Relaxed structures from a DFT study of Pt on Si's site at the 90° Shockley partial in Si (Fd-3m)

They can include metastable forms and reference structures, such as a clean host or a free molecule. Learned potentials proposed many of the starting structures, and made any amorphous part.

The defect in the dipole's cell (PtSi575, charge +2), relaxed in r2SCAN:
576
Lattice="18.8433 -18.9121 -0.0004 21.0148 18.9121 -0.0003 0 0 15.3992" pbc="T T T"
Si 16.45 -12.987 0.047
Si 23.08 -12.989 0.048
Si 18.667 -12.201 0.042
Si 25.255 -12.151 0.041
Si 11.931 -9.842 0.032
Si 18.636 -9.838 0
Si 14.168 -9.044 0
Si 9.705 -5.79 0.049
Si 30.728 5.811 0.038
Si 32.954 6.674 0.046
Si 26.261 9.046 0.004
Si 21.789 9.847 -0.001
Si 28.496 9.854 0.033
Si 15.163 12.176 0.034
Si 21.756 12.21 0.04
Si 17.341 13.002 0.04
Si 23.973 12.993 0.05
Si 21.004 -16.152 0.103
Si 16.55 -15.349 0.088
Si 7.476 -6.659 0.053
Si 9.695 -3.374 0.07
Si 31.805 -2.879 0.07
Si 5.069 -2.751 0.11
Si 35.349 2.759 0.098
Si 8.645 2.896 0.132
Si 30.752 3.405 0.052
Si 4.341 3.568 0.105
Si 17.236 15.357 0.09
Si 23.87 15.356 0.094
Si 19.417 16.162 0.099
Si 37.928 -0.393 0.188
Si 2.478 0.401 0.192
Si 35.661 0.4 0.242
Si 31.335 -0.601 0.296
Si 4.735 -0.396 0.261
Si 9.087 0.618 0.535
Si 11.358 0.628 1.425
Pt 29.277 -0.43 1.572
Si 15.744 -0.394 1.691
Si 24.707 0.387 1.7
Si 13.147 -3.474 1.825
Si 19.9 -3.538 1.83
Si 26.474 -3.521 1.839
Si 15.446 -2.741 1.821
Si 22.136 -2.735 1.823
Si 28.661 -2.698 1.837
Si 22.433 -0.386 1.753
Si 18.007 0.394 1.754
Si 18.288 2.745 1.816
Si 24.986 2.734 1.824
Si 11.774 2.911 1.783
Si 20.525 3.547 1.828
Si 27.29 3.453 1.835
Si 13.988 3.6 1.801
Si 14.051 5.94 1.843
Si 15.288 -9.839 1.929
Si 21.95 -9.833 1.922
Si 28.516 -9.79 1.868
Si 17.52 -9.056 1.919
Si 24.15 -9.018 1.913
Si 30.724 -6.765 1.859
Si 17.555 -6.689 1.878
Si 24.179 -6.665 1.877
Si 13.082 -5.855 1.88
Si 19.788 -5.9 1.87
Si 26.391 -5.879 1.859
Si 27.348 5.841 1.886
Si 20.635 5.909 1.869
Si 16.258 6.705 1.864
Si 22.868 6.695 1.878
Si 9.683 6.805 1.862
Si 16.28 9.051 1.905
Si 22.903 9.061 1.919
Si 11.897 9.826 1.865
Si 25.135 9.84 1.931
Si 18.478 9.854 1.916
Si 17.688 -16.14 2.02
Si 19.891 -15.349 2.019
Si 13.082 -13.019 1.978
Si 19.783 -12.989 1.972
Si 15.31 -12.212 1.966
Si 21.984 -12.192 1.966
Si 10.813 -9.027 1.958
Si 10.826 -6.622 1.961
Si 32.905 -5.963 1.958
Si 6.321 -5.89 1.983
Si 32.835 -3.63 2.02
Si 6.245 -3.517 2.022
Si 34.974 -2.759 2.022
Si 8.466 -2.651 2.031
Si 31.939 2.662 2.012
Si 5.437 2.767 2.04
Si 34.17 3.519 2.01
Si 7.567 3.662 2.044
Si 7.504 5.994 1.972
Si 29.599 6.625 1.956
Si 29.61 9.03 1.959
Si 18.44 12.212 1.959
Si 25.11 12.213 1.968
Si 20.641 13.001 1.969
Si 20.53 15.359 2.015
Si 22.732 16.149 2.025
Si 1.403 -0.402 2.109
Si 39.008 0.409 2.102
Si 34.533 -0.426 2.16
Si 5.803 0.419 2.209
Si 32.189 0.302 2.293
Si 8.084 -0.314 2.394
Si 12.373 -0.305 3.419
Si 27.944 0.182 3.465
Si 14.666 0.407 3.591
Si 29.63 -3.7 3.744
Si 25.39 -2.748 3.748
Si 12.023 -2.647 3.742
Si 19.087 -0.399 3.684
Si 25.672 -0.41 3.661
Si 21.346 0.406 3.685
Si 28.384 2.572 3.741
Si 14.997 2.752 3.719
Si 21.615 2.758 3.75
Si 17.22 3.538 3.742
Si 10.772 3.76 3.733
Si 18.631 -9.843 3.849
Si 25.224 -9.818 3.842
Si 14.162 -9.051 3.85
Si 20.846 -9.052 3.841
Si 27.422 -9.039 3.795
Si 14.193 -6.669 3.809
Si 20.875 -6.693 3.801
Si 27.423 -6.716 3.783
Si 29.634 -6.019 3.768
Si 16.447 -5.903 3.797
Si 23.087 -5.892 3.795
Si 16.549 -3.537 3.752
Si 23.181 -3.54 3.759
Si 18.811 -2.751 3.751
Si 23.878 3.54 3.751
Si 17.325 5.897 3.785
Si 23.977 5.904 3.798
Si 10.776 6.066 3.776
Si 12.995 6.748 3.771
Si 19.54 6.697 3.796
Si 26.231 6.665 3.809
Si 12.996 9.071 3.791
Si 19.573 9.059 3.837
Si 15.196 9.842 3.832
Si 21.789 9.847 3.847
Si 16.547 -15.353 3.936
Si 16.446 -12.99 3.896
Si 23.079 -12.99 3.897
Si 18.664 -12.206 3.89
Si 25.254 -12.154 3.889
Si 11.924 -9.854 3.882
Si 7.476 -6.659 3.902
Si 9.705 -5.79 3.898
Si 9.695 -3.374 3.919
Si 35.344 2.757 3.945
Si 30.705 3.36 3.907
Si 30.707 5.782 3.893
Si 32.939 6.656 3.898
Si 26.26 9.049 3.851
Si 28.496 9.854 3.882
Si 15.16 12.179 3.875
Si 21.756 12.21 3.888
Si 17.338 13.005 3.887
Si 23.973 12.993 3.898
Si 17.231 15.361 3.94
Si 23.87 15.355 3.941
Si 19.414 16.162 3.943
Si 21.003 -16.153 3.951
Si 31.766 -2.864 3.969
Si 5.069 -2.752 3.959
Si 37.908 -0.395 4.015
Si 2.478 0.4 4.039
Si 8.647 2.896 3.981
Si 4.341 3.567 3.953
Si 4.736 -0.396 4.11
Si 35.632 0.395 4.062
Si 31.257 -0.598 4.348
Si 9.089 0.618 4.384
Si 29.01 -0.617 5.334
Si 11.36 0.628 5.275
Si 15.744 -0.394 5.541
Si 22.384 -0.384 5.629
Si 18.007 0.394 5.604
Si 24.628 0.41 5.591
Si 11.775 2.911 5.633
Si 28.518 -9.792 5.718
Si 30.731 -6.766 5.706
Si 17.553 -6.69 5.728
Si 24.157 -6.695 5.724
Si 13.081 -5.855 5.73
Si 19.785 -5.902 5.722
Si 26.362 -5.924 5.705
Si 26.421 -3.588 5.672
Si 13.147 -3.474 5.675
Si 19.891 -3.54 5.685
Si 28.635 -2.901 5.669
Si 15.446 -2.741 5.671
Si 22.123 -2.737 5.68
Si 18.288 2.745 5.665
Si 24.965 2.749 5.682
Si 20.524 3.547 5.677
Si 27.272 3.456 5.672
Si 13.989 3.6 5.651
Si 27.34 5.844 5.727
Si 14.052 5.94 5.692
Si 20.634 5.909 5.718
Si 16.259 6.705 5.713
Si 22.868 6.695 5.726
Si 9.684 6.803 5.711
Si 11.899 9.826 5.71
Si 13.085 -13.016 5.827
Si 19.778 -12.995 5.821
Si 15.312 -12.21 5.815
Si 21.979 -12.201 5.815
Si 15.288 -9.838 5.779
Si 21.94 -9.845 5.771
Si 17.52 -9.056 5.769
Si 10.811 -9.028 5.808
Si 24.137 -9.039 5.762
Si 10.825 -6.623 5.811
Si 32.915 -5.97 5.807
Si 6.321 -5.89 5.832
Si 7.505 5.994 5.821
Si 29.593 6.623 5.806
Si 29.608 9.029 5.807
Si 16.28 9.051 5.752
Si 22.902 9.061 5.768
Si 25.134 9.841 5.779
Si 18.479 9.853 5.765
Si 18.44 12.211 5.806
Si 25.11 12.214 5.817
Si 20.641 13.001 5.817
Si 17.685 -16.143 5.867
Si 19.888 -15.354 5.867
Si 32.851 -3.638 5.874
Si 6.246 -3.517 5.871
Si 34.984 -2.753 5.877
Si 8.467 -2.651 5.88
Si 1.395 -0.404 5.95
Si 38.994 0.405 5.937
Si 31.949 2.663 5.865
Si 5.437 2.767 5.889
Si 34.172 3.525 5.859
Si 7.568 3.661 5.893
Si 20.53 15.361 5.862
Si 22.733 16.148 5.872
Si 34.6 -0.408 6.031
Si 5.805 0.419 6.057
Si 8.085 -0.314 6.243
Si 32.318 0.326 6.191
Si 12.375 -0.304 7.271
Si 28.023 0.317 7.31
Si 14.67 0.408 7.445
Si 19.07 -0.397 7.546
Si 25.736 -0.396 7.47
Si 27.419 -9.049 7.646
Si 27.421 -6.73 7.63
Si 29.642 -6.055 7.63
Si 16.447 -5.902 7.648
Si 23.093 -5.887 7.644
Si 29.649 -3.754 7.604
Si 16.547 -3.537 7.604
Si 23.196 -3.529 7.607
Si 18.805 -2.751 7.606
Si 25.416 -2.74 7.587
Si 12.024 -2.647 7.592
Si 21.318 0.411 7.555
Si 28.392 2.655 7.601
Si 14.997 2.754 7.571
Si 21.607 2.762 7.605
Si 17.221 3.537 7.594
Si 23.867 3.551 7.609
Si 10.771 3.759 7.583
Si 17.326 5.896 7.635
Si 10.777 6.065 7.625
Si 12.995 6.748 7.619
Si 19.542 6.695 7.647
Si 12.997 9.071 7.64
Si 16.449 -12.987 7.745
Si 23.077 -12.994 7.747
Si 18.666 -12.203 7.74
Si 25.253 -12.16 7.74
Si 11.926 -9.849 7.731
Si 18.633 -9.84 7.699
Si 25.221 -9.825 7.692
Si 14.164 -9.048 7.7
Si 20.848 -9.049 7.691
Si 14.194 -6.667 7.66
Si 20.879 -6.688 7.651
Si 9.706 -5.789 7.747
Si 30.715 5.797 7.743
Si 23.972 5.912 7.652
Si 26.227 6.668 7.657
Si 32.945 6.665 7.747
Si 19.574 9.057 7.686
Si 26.258 9.051 7.699
Si 15.199 9.837 7.68
Si 21.79 9.845 7.698
Si 28.495 9.855 7.731
Si 15.168 12.172 7.725
Si 21.756 12.209 7.737
Si 17.344 13.003 7.737
Si 23.974 12.991 7.748
Si 21.003 -16.154 7.799
Si 16.552 -15.349 7.785
Si 7.476 -6.658 7.752
Si 9.695 -3.373 7.769
Si 31.775 -2.884 7.813
Si 5.069 -2.752 7.807
Si 35.352 2.761 7.795
Si 8.646 2.896 7.831
Si 30.723 3.382 7.758
Si 4.34 3.564 7.802
Si 17.241 15.358 7.789
Si 23.871 15.354 7.79
Si 19.422 16.161 7.795
Si 37.94 -0.392 7.877
Si 2.476 0.399 7.881
Si 35.683 0.405 7.929
Si 4.734 -0.396 7.955
Si 31.325 -0.605 8.19
Si 9.088 0.618 8.234
Si 29.068 -0.617 9.134
Si 11.358 0.629 9.125
Si 15.744 -0.393 9.398
Si 24.671 0.408 9.416
Si 26.368 -5.922 9.55
Si 26.433 -3.584 9.515
Si 13.147 -3.473 9.526
Si 19.898 -3.538 9.534
Si 28.649 -2.896 9.498
Si 15.446 -2.74 9.524
Si 22.133 -2.734 9.527
Si 22.412 -0.383 9.467
Si 18.007 0.395 9.468
Si 18.288 2.746 9.52
Si 24.974 2.753 9.527
Si 11.774 2.912 9.484
Si 20.524 3.548 9.534
Si 27.272 3.49 9.529
Si 13.987 3.604 9.502
Si 14.048 5.946 9.545
Si 15.291 -9.835 9.629
Si 21.943 -9.842 9.621
Si 28.518 -9.797 9.569
Si 17.522 -9.054 9.619
Si 24.14 -9.037 9.611
Si 30.738 -6.786 9.565
Si 17.556 -6.688 9.578
Si 24.162 -6.691 9.573
Si 13.083 -5.854 9.58
Si 19.788 -5.899 9.571
Si 20.634 5.909 9.572
Si 27.339 5.866 9.583
Si 16.259 6.703 9.563
Si 22.868 6.696 9.583
Si 9.684 6.799 9.562
Si 16.281 9.048 9.602
Si 22.902 9.061 9.621
Si 11.903 9.812 9.568
Si 25.136 9.835 9.633
Si 18.48 9.851 9.615
Si 17.692 -16.14 9.717
Si 19.893 -15.351 9.717
Si 13.089 -13.012 9.676
Si 19.781 -12.992 9.671
Si 15.315 -12.207 9.665
Si 21.981 -12.199 9.665
Si 10.813 -9.024 9.658
Si 10.826 -6.62 9.661
Si 32.92 -5.982 9.655
Si 6.32 -5.89 9.682
Si 32.863 -3.652 9.718
Si 6.244 -3.516 9.721
Si 34.992 -2.757 9.723
Si 8.466 -2.651 9.73
Si 31.959 2.663 9.713
Si 5.435 2.765 9.739
Si 34.18 3.528 9.708
Si 7.566 3.659 9.743
Si 7.504 5.99 9.672
Si 29.596 6.633 9.656
Si 29.61 9.035 9.657
Si 18.443 12.208 9.657
Si 25.11 12.21 9.669
Si 20.644 12.999 9.668
Si 20.537 15.358 9.711
Si 22.738 16.147 9.722
Si 1.414 -0.403 9.803
Si 39.025 0.411 9.791
Si 34.627 -0.408 9.878
Si 5.799 0.417 9.907
Si 32.348 0.324 10.038
Si 8.081 -0.314 10.092
Si 12.37 -0.304 11.12
Si 28.056 0.326 11.109
Si 25.768 -0.393 11.306
Si 14.663 0.409 11.294
Si 29.657 -3.74 11.445
Si 25.429 -2.735 11.431
Si 12.022 -2.647 11.442
Si 19.098 -0.398 11.398
Si 21.363 0.405 11.411
Si 28.404 2.659 11.439
Si 14.995 2.754 11.42
Si 17.218 3.54 11.445
Si 10.771 3.76 11.434
Si 18.636 -9.837 11.549
Si 25.223 -9.823 11.542
Si 14.167 -9.045 11.549
Si 20.851 -9.046 11.54
Si 27.421 -9.046 11.494
Si 14.197 -6.664 11.51
Si 20.884 -6.685 11.501
Si 27.425 -6.726 11.478
Si 29.644 -6.043 11.477
Si 16.451 -5.9 11.498
Si 23.098 -5.883 11.491
Si 16.553 -3.535 11.454
Si 23.207 -3.524 11.454
Si 18.815 -2.749 11.456
Si 21.618 2.759 11.457
Si 23.881 3.541 11.463
Si 17.324 5.899 11.487
Si 23.978 5.905 11.505
Si 10.775 6.066 11.478
Si 19.54 6.698 11.498
Si 26.233 6.661 11.521
Si 12.993 6.752 11.477
Si 12.994 9.075 11.504
Si 19.573 9.059 11.538
Si 15.2 9.831 11.531
Si 21.789 9.848 11.55
Si 16.56 -15.345 11.635
Si 16.454 -12.983 11.595
Si 23.078 -12.992 11.598
Si 18.67 -12.2 11.59
Si 25.253 -12.158 11.59
Si 11.929 -9.845 11.581
Si 7.475 -6.657 11.602
Si 9.705 -5.789 11.598
Si 9.694 -3.373 11.62
Si 35.362 2.765 11.642
Si 30.733 3.39 11.602
Si 30.72 5.803 11.589
Si 32.95 6.67 11.596
Si 26.261 9.047 11.558
Si 28.495 9.857 11.582
Si 15.171 12.163 11.574
Si 21.756 12.21 11.59
Si 17.346 12.999 11.587
Si 23.974 12.992 11.599
Si 17.248 15.353 11.635
Si 23.871 15.355 11.643
Si 19.427 16.16 11.643
Si 21.002 -16.153 11.652
Si 31.791 -2.891 11.652
Si 5.069 -2.752 11.66
Si 37.961 -0.392 11.72
Si 2.476 0.4 11.741
Si 8.645 2.897 11.682
Si 4.34 3.565 11.654
Si 4.734 -0.396 11.811
Si 35.717 0.411 11.766
Si 31.358 -0.608 12.018
Si 9.085 0.618 12.084
Si 29.103 -0.599 12.938
Si 11.355 0.628 12.975
Si 15.743 -0.393 13.242
Si 28.658 -2.874 13.34
Si 22.463 -0.387 13.331
Si 18.006 0.395 13.307
Si 24.751 0.391 13.291
Si 11.773 2.911 13.334
Si 28.516 -9.787 13.422
Si 17.561 -6.685 13.429
Si 24.167 -6.687 13.421
Si 30.723 -6.749 13.431
Si 13.083 -5.854 13.429
Si 19.794 -5.896 13.422
Si 26.372 -5.914 13.396
Si 26.445 -3.576 13.363
Si 13.147 -3.473 13.375
Si 19.908 -3.535 13.384
Si 15.446 -2.74 13.371
Si 22.148 -2.733 13.379
Si 18.288 2.746 13.367
Si 24.991 2.74 13.384
Si 27.294 3.447 13.392
Si 20.525 3.548 13.381
Si 13.987 3.6 13.352
Si 27.352 5.84 13.445
Si 14.05 5.94 13.395
Si 20.635 5.909 13.42
Si 16.257 6.706 13.415
Si 22.868 6.696 13.431
Si 9.683 6.807 13.414
Si 11.894 9.839 13.427
Si 13.095 -13.005 13.525
Si 19.781 -12.992 13.522
Si 15.32 -12.203 13.514
Si 21.981 -12.198 13.516
Si 15.294 -9.831 13.479
Si 21.945 -9.84 13.471
Si 17.526 -9.05 13.469
Si 10.814 -9.024 13.507
Si 24.142 -9.033 13.461
Si 10.826 -6.62 13.51
Si 32.923 -5.99 13.501
Si 6.321 -5.89 13.533
Si 7.504 5.995 13.523
Si 29.601 6.632 13.505
Si 29.61 9.035 13.507
Si 16.28 9.052 13.457
Si 22.902 9.061 13.47
Si 25.135 9.84 13.484
Si 18.479 9.853 13.467
Si 18.441 12.21 13.51
Si 25.11 12.213 13.52
Si 20.642 13.001 13.52
Si 17.688 -16.141 13.571
Si 19.891 -15.351 13.569
Si 32.872 -3.667 13.555
Si 6.245 -3.517 13.572
Si 34.997 -2.761 13.565
Si 8.466 -2.651 13.581
Si 31.972 2.678 13.553
Si 5.436 2.767 13.59
Si 34.19 3.537 13.555
Si 7.567 3.662 13.594
Si 20.532 15.36 13.566
Si 22.733 16.149 13.575
Si 1.403 -0.402 13.661
Si 34.665 -0.408 13.7
Si 39.007 0.408 13.655
Si 32.415 0.348 13.834
Si 5.802 0.42 13.76
Si 8.083 -0.314 13.944
Si 12.372 -0.305 14.969
Si 28.253 0.246 15.013
Si 14.666 0.407 15.142
Si 19.088 -0.398 15.236
Si 25.88 -0.42 15.191
Si 21.347 0.405 15.24
Si 27.421 -9.03 15.348
Si 27.422 -6.705 15.333
Si 29.624 -5.979 15.346
Si 16.45 -5.9 15.347
Si 23.104 -5.881 15.343
Si 29.635 -3.648 15.33
Si 16.551 -3.535 15.301
Si 23.216 -3.525 15.307
Si 18.812 -2.75 15.301
Si 25.445 -2.741 15.288
Si 12.023 -2.647 15.292
Si 28.457 2.636 15.325
Si 14.997 2.752 15.269
Si 21.616 2.758 15.301
Si 17.219 3.539 15.293
Si 23.879 3.54 15.308
Si 10.771 3.76 15.283
Si 17.325 5.898 15.336
Si 10.776 6.066 15.326
Si 12.994 6.748 15.322
Si 19.54 6.697 15.347
Si 12.995 9.071 15.345
Si 25.225 -9.814 15.393
Si 20.852 -9.045 15.391
Si 14.197 -6.664 15.359
Si 20.888 -6.684 15.352
Si 23.977 5.904 15.351
Si 26.234 6.661 15.366
Si 19.573 9.059 15.388
Si 15.196 9.84 15.385
